Simulation summary

| Compound | Space group | Case | Method | Remark | Result | measured |
|---|---|---|---|---|---|---|
| CaHfCo5Ni5 | Cmm2 | - | DFT-PBE | - | net magnetic moment 0.7 μB per atom | - |
| ordered Sn₀.₅Si₀.₅O₂ | P2₁, monoclinic | +3.6% uniaxial strain along [100], other dimensions held | DFT-r2SCAN | - | calculated smallest direct gap 3.273 eV | - |
| antiperovskite Cr₃GaN | - | - | DFT-PBEsol | - | volume 11 Å³ per atom | - |
| Ge3Sn | P-4m2 | - | PBE+SOC | - | calculated band gap 0.0 eV | - |
| ordered In₀.₅Al₀.₅Sb | R3m, rhombohedral | - | DFT (LDA) | - | shear modulus (Hill average) 26.95 GPa; Young's modulus (Hill average) 68.74 GPa; elastic constant C11 91.47 GPa; elastic constant C12 33.02 GPa; elastic constant C13 28.18 GPa | - |
| ScInO₃ | Cm, monoclinic | - | HSE03 | - | calculated smallest direct gap 3.866 eV | - |
| Co₆PbSb | P4/mmm, tetragonal | - | DFT-PBE | - | density of states within about 0.2 eV of the Fermi level 1.669 states/eV per atom; spin polarisation near the Fermi level -79.28 %; largest spin moment on one atom 1.171 μB | - |
| TiMnO4 | Pmn21 | - | DFT-PBEsol | not the ground state | calculated band gap 0.9 eV | - |
| CuAl₂ (copper dialuminide) | I4/mmm, tetragonal | - | r2SCAN+rVV10 | - | density of states within about 0.2 eV of the Fermi level 0.366 states/eV per atom | - |
| wurtzite aluminum nitride | P6₃mc, hexagonal | +1% uniaxial strain along [0001], other dimensions held | DFT-PBEsol | - | hole mass (harmonic mean over directions) 0.654 m_e; energy relative to the unstrained cell 1.106 meV/atom; uniaxial stress, positive in tension 3.562 GPa | - |
| RhAl5 | Amm2 | - | DFT-PBEsol | - | volume 15 Å³ per atom | - |
| ordered AlSe₀.₅S₀.₅ | - | two-dimensional (2D) nanosheet | PW91 | - | mean in-plane Young's modulus of the sheet 73.87 N/m | - |
| cubic perovskite CsCaCl3 | Pm-3m | -3% biaxial strain in the (110) plane | PET-MAD-S 1.6+D3(BJ) (machine-learned potential) | without LO-TO splitting | highest zone-center phonon frequency 342 cm⁻¹ | - |
| ordered CuGa₀.₅In₀.₅O₂ | P3̄m1, trigonal | - | DFT-PBEsol | - | elastic constant C33 413.9 GPa; elastic constant C44 22.60 GPa | - |
| In4AlSb5 | Cm | - | DFT-PBEsol | - | mean distance from the Sb site to its 4 nearest neighbours 2.793 Å | - |
| tetragonal Tl-2201 | - | -1.5% uniaxial strain along [001], other dimensions held | DFT-PBEsol | - | density of states within about 0.4 eV of the Fermi level 0.125 states/eV per atom; energy relative to the unstrained cell 1.912 meV/atom | - |
| ordered NiGa₀.₅Al₀.₅ | P4/mmm, tetragonal | +1% biaxial strain in the (110) plane | DFT (LDA) | - | calculated band gap 0.0 eV | - |
| ordered InP₀.₂₅As₀.₂₅Sb₀.₅ | I4̄, tetragonal | - | PET-OMat-S (machine-learned potential) | - | volume 32 Å³ per atom | - |
| LaSbIn2O6 | P-3m1 | at 6 GPa | PET-OMAD-S (machine-learned potential) | - | volume 15 Å³ per atom | - |
| ordered InTe₀.₅S₀.₅ | Ima2, orthorhombic | - | MACE-MPA-0 (machine-learned potential) | doubtful: it relaxed to a cell whose proportions differ from the given one's by over 8% | volume 32 Å³ per atom | - |
| ordered Sn₀.₅Ge₀.₅Se₀.₅Te₀.₅ | Pmc2₁, orthorhombic | -1% biaxial strain in the (100) plane | HSE03 | - | calculated smallest direct gap 0.861 eV | - |
| CuGaSTe | I2₁2₁2₁, orthorhombic | - | PET-OMAD-S (machine-learned potential) | - | bulk modulus 64 GPa | - |
| ordered Sr₀.₅Ba₀.₅ZrO₃ | I4̄2m, tetragonal | - | rigid-ion Morse (force field) | - | shear modulus (Hill average) 97.78 GPa; Young's modulus (Hill average) 243.2 GPa; elastic constant C11 252.7 GPa; elastic constant C12 99.58 GPa; elastic constant C13 87.89 GPa; elastic constant C33 387.5 GPa | - |
| ordered Ga₀.₂₅Al₀.₇₅As | P3̄m1, trigonal | -3.6% biaxial strain in the (11-20) plane, other dimensions held | DFT (LDA) | - | calculated band gap 0.0 eV | unstrained Ga0.25Al0.75As (alloy, F-43m): band gap = 2.0 eV (300 K, indirect, Schottky barrier photoresponse) |
| SrMg₂As₂ | P3̄m1, trigonal | - | PET-OMAD-S (machine-learned potential) | - | formation energy -1.0 eV per atom | - |
| Li6Hf2Se7 | C2/c | - | SevenNet-0 (machine-learned potential) | - | shear modulus (Hill average) 20.05 GPa; Young's modulus (Hill average) 50.93 GPa; Poisson's ratio (Hill average) 0.270; longitudinal speed of sound in a polycrystal 3.608 km/s; transverse speed of sound in a polycrystal 2.026 km/s; elastic Debye temperature 241.2 K | - |
| BaSrZrSnO₆ | F4̄3m, cubic | +2% biaxial strain in the (001) plane | DFT (LDA) | - | density 6.320 g/cm³; mean distance to the nearest neighbour 2.214 Å; shortest distance from Sn to its first shell of neighbours 2.005 Å; longest distance from Sn to its first shell of neighbours 2.075 Å; strain normal to the (001) plane -1.079 % | - |
| C | - | sheet, +1% uniaxial strain in its plane, at right angles to a shortest lattice vector | rSCAN | doubtful: the k-mesh, or the interpolation on it, may be too coarse | energy relative to the unstrained cell 1.677 meV/atom; uniaxial stress, positive in tension 3.086 N/m | - |
| Zr2Ti3N5 | I4/mmm | - | DFT-r2SCAN | - | density of states within about 0.2 eV of the Fermi level 0.406 states/eV per atom | - |
| Sr₂RuSnO₆ | C2/m, monoclinic | - | DFT (LDA) | - | formation energy -2.4 eV per atom | - |
| ordered Ba₀.₅Sr₀.₅NbO₃ | P4/mmm, tetragonal | at 20 GPa | MS2 | - | density of states within about 0.2 eV of the Fermi level 0.229 states/eV per atom | - |
| PrFe₄Co₂P₆ | Cmcm, orthorhombic | - | DFT-PBE | - | formation energy -0.4 eV per atom | - |